Simulation summary

PtAs (#164) by r2SCAN → atomic volume 19.4 Å3/atom